Calculated properties

W2SnS5Te [No. 8] by HLE17 => mh* (harmonic average over directions) 0.713 mₑ
ordered LaAs0.8P0.2 [No. 166] by hybrid DFT (HSE06) (remark: doubtful: the gap is so narrow that the bands may be crossed or inverted) => calculated Eg^dir 0.544 eV
Ag2GaBSe4 [I-4] by SevenNet-0 (machine-learned potential) => volume per atom 22.5 Å³/atom
LaPd3Ni2 [P6/mmm] by BLYP => density of states N(E) averaged over approximately EF ± 0.2 eV 0.984 states/eV per atom